Simulation summary

* K₂CdGeTe₄ (I4̄2m, no. 121): r2SCAN+rVV10 shifted to the HSE06 gap index of refraction at 589 nm for light polarized perpendicular to the c-axis 3.05, index of refraction for c-polarized light (589 nm) 3.50
* C₂H₈N₂O₃ (Pna2₁, no. 33): r2SCAN+rVV10 shifted to the HSE06 gap refractive index at 589 nm for light polarized along a 1.61, refractive index nb at 589 nm 1.53, index of refraction for c-polarized light (589 nm) 1.52
* C₂₀H₁₂Cl₄N₂ (P2₁/c, no. 14): r2SCAN+rVV10 shifted to the HSE06 gap principal refractive index at 589 nm (3° from a) 1.67, refractive index nb at 589 nm 2.00, n (λ = 589 nm, E nearly ⊥ ab) 2.49
* BaLaCuTe2S (Cmcm): r2SCAN+rVV10 shifted to the HSE06 gap refractive index at 589 nm for light polarized along a 3.11, refractive index nb at 589 nm 3.20, index of refraction for c-polarized light (589 nm) 3.05
* TlSrYCl₆ (P3̄1c, no. 163): r2SCAN+rVV10 shifted to the HSE06 gap index of refraction at 589 nm for light polarized perpendicular to the c-axis 1.78, index of refraction for c-polarized light (589 nm) 1.75
* SrTb₂O₄ (Pnma, no. 62): r2SCAN shifted to the HSE06 gap refractive index at 589 nm for light polarized along a 1.94, refractive index nb at 589 nm 1.98, index of refraction for c-polarized light (589 nm) 1.96
* SrBi2Se4 (Cmcm): r2SCAN shifted to the HSE06 gap + spin-orbit coupling refractive index at 589 nm for light polarized along a 4.51, refractive index nb at 589 nm 4.36, index of refraction for c-polarized light (589 nm) 4.28
* Tl2Cu2TiTe4 (C222): r2SCAN+rVV10 shifted to the HSE06 gap refractive index at 589 nm for light polarized along a 4.52, refractive index nb at 589 nm 4.91, index of refraction for c-polarized light (589 nm) 4.85
* C₁₀H₁₀N₂O₂S (Cc, no. 9): r2SCAN+rVV10 shifted to the HSE06 gap principal refractive index at 589 nm (28° from a) 1.74, refractive index nb at 589 nm 1.78, n at 589 nm along the indicatrix axis 52° from the crystallographic c axis 1.96
* Tl₄Ni₇(PO₄)₆ (Cm, no. 8): r2SCAN+U shifted to the HSE06 gap n(589 nm, E ⊥ ab) 1.92, refractive index nb at 589 nm 1.96, refractive index at 589 nm for light polarized along a 1.98
* TiSnO3 (I4/m): r2SCAN+rVV10 shifted to the HSE06 gap index of refraction at 589 nm for light polarized perpendicular to the c-axis 2.53, index of refraction for c-polarized light (589 nm) 2.49
* DyBi2O4I (P4/mmm): r2SCAN shifted to the HSE06 gap index of refraction at 589 nm for light polarized perpendicular to the c-axis 2.59, index of refraction for c-polarized light (589 nm) 2.48
* Na₂MnNp₂S₆ (C2/m, no. 12): r2SCAN shifted to the HSE06 gap n(589 nm, E ⊥ ab) 2.27, index of refraction at 589 nm along a principal axis tilted 45° from b 2.86, principal refractive index at 589 nm (45° from a) 3.42
* SrGa₂O(BO₃)₂ (R32, no. 155): r2SCAN shifted to the HSE06 gap index of refraction at 589 nm for light polarized perpendicular to the c-axis 1.59, index of refraction for c-polarized light (589 nm) 1.57
* AgCu(SeO₄)₂ (P1̄, no. 2): r2SCAN shifted to the HSE06 gap principal refractive index at 589 nm (16° from a) 2.34, index of refraction at 589 nm along a principal axis tilted 48° from b 2.96, n at 589 nm along the indicatrix axis 40° from the crystallographic c axis 3.79
* RbAuSe (Pmma, no. 51): r2SCAN+rVV10 shifted to the HSE06 gap refractive index at 589 nm for light polarized along a 3.69, refractive index nb at 589 nm 2.03, index of refraction for c-polarized light (589 nm) 2.60